Computed values

With DFT-r2SCAN, we obtain for ordered Hf1.5Ti0.5N (space group Amm2) an average QTAIM charge of Hf of 0.96 e, an average QTAIM charge of Ti of 1.18 e and an average QTAIM charge of N of -2.02 e.

With r²SCAN+rVV10, we obtain for Nb2WTe4Se2 (space group R3m) an average QTAIM charge of Nb of 1.15 e, an average QTAIM charge of W of 1.23 e, an average QTAIM charge of Te of -0.57 e and an average QTAIM charge of Se of -0.62 e.

Calculations on BeLa2BaS5 (space group P21/c) with DFT-r2SCAN yield an average QTAIM charge of Ba of 1.49 e, an average QTAIM charge of La of 1.95 e, an average QTAIM charge of Be of 1.67 e and an average QTAIM charge of S of -1.41 e.

Calculations on Pd5BaGe3 (space group Cmcm) with DFT-r2SCAN yield an average QTAIM charge of Ba of 1.33 e, an average QTAIM charge of Pd of -0.38 e and an average QTAIM charge of Ge of 0.20 e.

Calculations on Al2AuBa (space group R3m) with DFT-r2SCAN yield an average QTAIM charge of Ba of 1.19 e, an average QTAIM charge of Au of -2.99 e and an average QTAIM charge of Al of 0.90 e.

With r²SCAN+U+rVV10, we obtain for VInNa2Cl6 (space group P1) an average QTAIM charge of Na of 0.88 e, an average QTAIM charge of In of 0.83 e, an average QTAIM charge of V of 1.78 e and an average QTAIM charge of Cl of -0.73 e.

With DFT-r2SCAN, we obtain for RuNaK2F6 (space group P21/c) an average QTAIM charge of K of 0.90 e, an average QTAIM charge of Na of 0.90 e, an average QTAIM charge of Ru of 1.78 e and an average QTAIM charge of F of -0.75 e.

With r²SCAN+rVV10, we obtain for C13H14N2O3 (space group P-1) an average QTAIM charge of C of 0.38 e, an average QTAIM charge of H of 0.09 e, an average QTAIM charge of O of -1.18 e and an average QTAIM charge of N of -1.34 e.